Computed values

* Sc5AgIn6 in Immm: r2SCAN meta-GGA density of electronic states at εF 0.52 per eV per atom